DFT results

- Sr4Mn4SnGe3 in I4mm, #107: DFT-PBEsol (remark: not the ground state; doubtful: the cell and its end members may not have kept one structure) alloy formation enthalpy from the P4/nmm parent compounds SrMnSn and SrMnGe 44.61 meV/atom